With r2SCAN+rVV10, we obtain for the reaction Hf-O + H2S → Hf-SH + H-O of one molecule with one Hf-O bond in amorphous phase of HfO$_{2}$ (at one 2.12 Å bond picked for a low transition state, with the attacked Hf bonded to 7 O, and the leaving O to 3 Hf at angles of 103° and 141° to the bond, in the product) (remark: a learned potential made the glass; other bonds change too; the attacked bond doesn't fully break) a Hf(attacked)–O(leaving) distance of 2.36 Å, a r(Hf_attacked–S_molecule) of 2.58 Å, a distance d(S–H) between the molecule's S and the H being transferred of 4.01 Å and a distance d(O–H) between the leaving and transferred atoms of 0.98 Å.